Calculated properties

## trigonal Ag<sub>2</sub>CuBi<sub>3</sub> in No. 156
PBEsol results
cell volume per atom: 23.3 Å3/atom

## rhombohedral In<sub>2</sub>Ga<sub>2</sub>Al<sub>3</sub>As<sub>7</sub> in No. 160
r2SCAN results
average electron effective mass: 0.07 mₑ

## Mg4Ce2PtCu in Amm2
PBEsol results
lattice parameter a: 8.157 Å
unit-cell parameter b: 4.256 Å
cell length c: 9.990 Å
theoretical density: 6.091 g/cm3
mean NN distance: 2.794 Å
shortest Ce nearest-neighbour distance: 2.895 Å

## Mn3YZn9 in C2/m, #12
r2SCAN results
remark: not the ground state
calculated energy gap: 0.00 eV

## orthorhombic ordered Ba<sub>0.5</sub>Sr<sub>0.5</sub>RuO<sub>3</sub> in No. 44
MACE-MPA-0 (machine-learned potential) results
formation energy from the elements: -1.88 eV per atom

## NaSbSeTe in R3m
PET-OMAD-S (machine-learned potential) results
c<sub>44</sub>: 16.98 GPa
ν<sub>VRH</sub>: 0.279
polycrystalline longitudinal elastic wave velocity v<sub>l</sub>: 3.209 km/s
transverse elastic wave velocity in the polycrystal: 1.778 km/s
Debye temperature from elastic wave velocities: 193.6 K

## rhombohedral WSn<sub>3</sub>S<sub>4</sub>Se<sub>4</sub> in No. 160
SCAN results
R at 589 nm: 34.26 %
n(589 nm): 2.503
imaginary refractive index (589 nm): 1.720
n(193 nm): 2.129
imaginary refractive index (193 nm): 2.394

## K2MnCl4Br2 in I4/mmm, +2.4% uniaxial strain along [001]
PBEsol results
remark: doubtful
hole eff. mass (directional harmonic avg.): 1.227 mₑ

## PdTe in F-43m
r2SCAN results
formation energy from the elements: -0.17 eV per atom
experiment: PdTe (P63/mmc): formation enthalpy -39 kJ/mol (298 K)

## monoclinic Hf<sub>2</sub>CoGe<sub>2</sub> in No. 12, at 15 gigapascals
HSE06 results
calculated energy gap: 0.00 eV

## rhombohedral CdTe in No. 166
r2SCAN+D3(BJ) results
c<sub>13</sub>: 10.02 GPa
c<sub>33</sub>: 24.98 GPa
c<sub>44</sub>: 8.85 GPa
ν<sub>VRH</sub>: 0.279
experiment: CdTe (F-43m): Poisson's ratio 0.4

## tetragonal ordered Ga<sub>0.8</sub>Al<sub>0.2</sub>As in No. 82, (001)-plane biaxial strain: +1.5%, cell clamped out of plane
GFN1-xTB (tight binding) results
lowest zone-center optical phonon frequency (negative if imaginary): 73.69 1/cm

## rhombohedral ordered Mg<sub>0.8</sub>Zn<sub>0.2</sub>S in No. 160
LDA results
hole eff. mass (directional harmonic avg.): 0.621 mₑ

## rhombohedral NaInO<sub>2</sub> in No. 166, under uniaxial strain of -2.4% in the [1-100] direction
PBEsol+D3(BJ) results
cell volume per atom: 11.9 Å3/atom

## orthorhombic TaNi<sub>2</sub>B<sub>4</sub> in No. 71, at 1.5 gigapascals
HSE03 results
cell volume per atom: 8.5 Å3/atom

## monoclinic TiTa<sub>2</sub>Se<sub>4</sub> in No. 12
r2SCAN results
lattice parameter a: 14.05 Å
unit-cell parameter b: 3.471 Å
cell length c: 6.319 Å
theoretical density: 8.607 g/cm3
mean NN distance: 2.603 Å
angle β between the conventional lattice vectors a and c: 114.7 degrees

## triclinic C<sub>2</sub>H<sub>7</sub>N<sub>3</sub>O<sub>2</sub> in No. 2, at 1 gigapascals
MS1 results
average electron effective mass: 3.18 mₑ

## trigonal ordered Cd<sub>0.25</sub>Mg<sub>0.5</sub>Zn<sub>0.25</sub>S in No. 156, P3m1 ordering, 10% unlike pairs
SevenNet-l3i5 (machine-learned potential) results
formation energy from the elements: -1.06 eV per atom

## Ni2CuIn2 in P-3m1
HSE06 results
calculated energy gap: 0.00 eV

## C10H14O4Pt in P-1
r2SCAN+D3(BJ)-ATM+SOC results
remark: doubtful
average electron effective mass: 2.66 mₑ

## C4H4O2 in P21, at 1 GPa
rVV10 results
average electron effective mass: 1.72 mₑ

## tetragonal TeOCl<sub>4</sub> in No. 87, lattice fixed to that of WOCl<sub>4</sub>
r2SCAN+rVV10 results
isotropic shear modulus μ (Hill approximation): 17.48 GPa
Young's modulus (Voigt–Reuss–Hill average): 42.93 GPa
ν<sub>VRH</sub>: 0.228

## tetragonal Nb<sub>7</sub>Ti in No. 139
HSE06 results
formation energy from the elements: 0.03 eV per atom

## rhombohedral MgHg<sub>5</sub>Se<sub>6</sub> in No. 155
MGGAC results
average electron effective mass: 0.08 mₑ